Q: What does transition-state theory on r2SCAN+rVV10 give for the reaction Si-C + NH3 → Si-NH2 + H-C of one molecule with one Si-C bond in hydrogenated amorphous SiC with 42 atomic percent hydrogen (simulated as Si$_{40}$C$_{44}$H$_{60}$) (at one 1.91 Å bond picked for a low transition state and for a low product, with the attacked Si bonded to 1 H and 3 C, and the leaving C to 1 H and 3 Si at angles of 101°, 103° and 131° to the bond) (remark: not checked against measurements; the glass is a bond-switching model; no tunnelling or back reaction)?
A: The log10 prefactor (s⁻¹, incl. ZPE term, 900 °C) is 12.6.

Q: What does transition-state theory on r2SCAN+rVV10 give for the reaction Si-CH3 + HCl → Si-Cl + CH4 of one molecule with one Si-CH3 bond in Si$_{27}$C$_{18}$O$_{45}$H$_{54}$ model of organosilicate glass (SiCOH) with a methyl-to-silicon ratio of 2:3 (for one 1.83 Å Si–C bond selected for low transition-state energy, attacked Si coordinated by 3 O and 1 C, leaving C by 3 H and 1 Si, at 111°, 111° and 111° to the breaking bond) (remark: not checked against measurements; the glass is a bond-switching model; no tunnelling or back reaction)?
A: The log10 prefactor (s⁻¹, incl. ZPE term, 900 °C) is 11.8.

Q: What does transition-state theory on r2SCAN+rVV10 give for the reaction Si-H + NH3 → Si-NH2 + H2 of one molecule with one Si-H bond in Si$_{46}$N$_{32}$C$_{26}$H$_{28}$ model of a-SiCN:H at 21 at% H (at a representative 1.49 Å Si–H bond, with the attacked Si coordinated by 1 H, 1 N and 2 C, and the leaving H by 1 Si) (remark: not checked against measurements; the glass is a bond-switching model; other bonds change too; the highest of 2 saddles; a higher saddle may lie on the way; no tunnelling or back reaction)?
A: The log10 prefactor (s⁻¹, incl. ZPE term, 25 °C) is 14.1, the log10 prefactor (s⁻¹, incl. ZPE term, 400 °C) is 13.4 and the log10 prefactor (s⁻¹, incl. ZPE term, 900 °C) is 13.2.

Q: What does transition-state theory on r2SCAN+rVV10 give for the reaction Si-O + H2O → Si-OH + H-O of one molecule with one Si-O bond in amorphous organosilicate dielectric (SiCOH) averaging 0.33 methyl groups per silicon atom (simulated as Si$_{30}$C$_{10}$O$_{55}$H$_{30}$) (a single typical 1.6 Å bond between the attacked Si (bound to 4 O) and the leaving O (bound to 2 Si, bond angle 164°)) (remark: not checked against measurements; the glass is a bond-switching model; a higher saddle may lie on the way; no tunnelling or back reaction)?
A: The log10 prefactor (s⁻¹, incl. ZPE term, 900 °C) is 11.6.

Q: What does transition-state theory on r2SCAN+rVV10 give for the reaction Si-O + H2O → Si-OH + H-O of one molecule with one Si-O bond in vitreous La$_{2}$Si$_{2}$O$_{7}$ (for cleavage of one 1.62 Å bond chosen for its low final-state energy, with attack on Si bound to 4 O and the leaving O bridging 1 Si and 2 La at 100° and 145° to the cleaved bond) (remark: not checked against measurements; a learned potential made the glass; other bonds change too; includes the molecule's move from another atom, where it may react more easily; a higher saddle may lie on the way; no tunnelling or back reaction)?
A: The log10 prefactor (s⁻¹, incl. ZPE term, 25 °C) is 12.7, the log10 prefactor (s⁻¹, incl. ZPE term, 400 °C) is 12.6 and the log10 prefactor (s⁻¹, incl. ZPE term, 900 °C) is 12.6.

Task: estimate the transition-state theory on r2SCAN+rVV10 result for the reaction Si-CH3 + HF → Si-F + CH4 of one molecule with one Si-CH3 bond in organosilicate glass (SiCOH) with one methyl group to each Si (modelled as Si22C22O33H66) (at one 1.84 Å bond picked as typical, with the attacked Si bonded to 3 O and 1 C, and the leaving C to 3 H and 1 Si at angles of 110°, 111° and 112° to the bond) (remark: not checked against measurements; the glass is a bond-switching model; no tunnelling or back reaction).
Answer: log10 prefactor (s⁻¹, incl. ZPE term, 900 °C) 12.5

Task: estimate the transition-state theory on r2SCAN+rVV10 result for the reaction Si-O + HF → Si-F + H-O of one molecule with one Si-O bond in vitreous Si$_{4}$O$_{5}$N$_{2}$ (one site picked for a low-lying TS, d(Si–O) = 1.64 Å, ∠Si–O–Si = 125°, attacked Si bound to 3 O + 1 N, leaving O to 2 Si) (remark: not checked against measurements; a learned potential made the glass; the attacked bond doesn't fully break; no tunnelling or back reaction).
Answer: log10 prefactor (s⁻¹, incl. ZPE term, 900 °C) 13.4

Task: estimate the transition-state theory on r2SCAN+rVV10 result for the reaction Si-F + HF → Si-F + HF of one molecule with one Si-F bond in F-doped silicon oxide (SiOF) with 7 at.% F (amorphous Si$_{36}$F$_{8}$O$_{68}$ model) (at one 1.58 Å bond picked for a low transition state, with the attacked Si bonded to F at 1.58, O at 1.60, O at 1.61 and O at 1.61 Å, and the leaving F to Si at 1.58 Å, the 2nd of 2 such) (remark: not checked against measurements; the glass is a bond-switching model; no tunnelling or back reaction).
Answer: log10 prefactor (s⁻¹, incl. ZPE term, 900 °C) 11.9

Q: What does transition-state theory on r2SCAN+rVV10 give for the reaction Si-N + H2O → Si-OH + H-N of one molecule with one Si-N bond in H-containing amorphous SiOCN (11 at.% H, simulated as Si$_{40}$O$_{40}$N$_{18}$C$_{10}$H$_{14}$) (one typical site, r(Si–N) = 1.72 Å, CN of attacked Si = 2 O + 2 N, CN of leaving N = 3 Si, θ(Si–N–Si) = 122°, 127° from the reacting bond) (remark: not checked against measurements; the glass is a bond-switching model; the attacked bond doesn't fully break; no tunnelling or back reaction)?
A: The log10 prefactor (s⁻¹, incl. ZPE term, 25 °C) is 13.9, the log₁₀ of the elementary-step rate constant in s⁻¹ once the molecule has reached the bond, at 400 °C is 0.3, the log₁₀ k$_{eff}$ (effective rate per bond in s⁻¹, equilibrium with 1 bar gas, 400 °C) is -4.7, the log10 prefactor (s⁻¹, incl. ZPE term, 400 °C) is 12.9, the log₁₀ of the elementary-step rate constant in s⁻¹ once the molecule has reached the bond, at 900 °C is 5.3 and the log₁₀ k$_{eff}$ (effective rate per bond in s⁻¹, equilibrium with 1 bar gas, 900 °C) is -0.5.

Task: estimate the transition-state theory on r2SCAN+rVV10 result for the reaction Si-C + HBr → Si-Br + H-C of one molecule with one Si-C bond in Si$_{36}$N$_{22}$C$_{28}$H$_{54}$ model of a-SiCN:H at 39 at% H (at one 1.89 Å bond picked for a low transition state, with the attacked Si bonded to 1 H, 2 N and 1 C, and the leaving C to 1 H and 3 Si at angles of 99°, 112° and 124° to the bond) (remark: not checked against measurements; the glass is a bond-switching model; the highest of 2 saddles; no tunnelling or back reaction).
Answer: log10 prefactor (s⁻¹, incl. ZPE term, 25 °C) 13.7, log₁₀ of the elementary-step rate constant in s⁻¹ once the molecule has reached the bond, at 400 °C 5.5, log₁₀ k$_{eff}$ (effective rate per bond in s⁻¹, equilibrium with 1 bar gas, 400 °C) 1.9, log10 prefactor (s⁻¹, incl. ZPE term, 400 °C) 13.0, log₁₀ of the elementary-step rate constant in s⁻¹ once the molecule has reached the bond, at 900 °C 8.5 and log₁₀ k$_{eff}$ (effective rate per bond in s⁻¹, equilibrium with 1 bar gas, 900 °C) 3.7

Task: estimate the transition-state theory on r2SCAN+rVV10 result for the reaction Hf-O + H2O → Hf-OH + H-O of one molecule with one Hf-O bond in vitreous Hf$_{2}$Si$_{2}$O$_{5}$N$_{2}$ (for cleavage of one 2.21 Å bond selected for a low transition-state energy, where the attacked Hf has 6 O neighbors and the departing O has 3 Hf neighbors, with angles of 99° and 137° to the bond at that O) (remark: not checked against measurements; a learned potential made the glass; other bonds change too; the attacked bond doesn't fully break; no tunnelling or back reaction).
Answer: log10 prefactor (s⁻¹, incl. ZPE term, 25 °C) 14.6, log10 prefactor (s⁻¹, incl. ZPE term, 400 °C) 13.8 and log10 prefactor (s⁻¹, incl. ZPE term, 900 °C) 13.6

Task: estimate the transition-state theory on r2SCAN+rVV10 result for the reaction Si-H + HBr → Si-Br + H2 of one molecule with one Si-H bond in hydrogenated amorphous silicon nitride (SiN:H) with 20% H (modelled as Si44N62H26) (at one 1.48 Å bond picked for a low transition state, with the attacked Si bonded to H at 1.48, N at 1.74, N at 1.75 and N at 1.78 Å, and the leaving H to 1 Si) (remark: not checked against measurements; the glass is a bond-switching model; no tunnelling or back reaction).
Answer: log10 prefactor (s⁻¹, incl. ZPE term, 25 °C) 12.6, log₁₀ of the elementary-step rate constant in s⁻¹ once the molecule has reached the bond, at 400 °C 1.4, log₁₀ k$_{eff}$ (effective rate per bond in s⁻¹, equilibrium with 1 bar gas, 400 °C) -0.6, log10 prefactor (s⁻¹, incl. ZPE term, 400 °C) 12.5, log₁₀ of the elementary-step rate constant in s⁻¹ once the molecule has reached the bond, at 900 °C 6.2 and log₁₀ k$_{eff}$ (effective rate per bond in s⁻¹, equilibrium with 1 bar gas, 900 °C) 2.2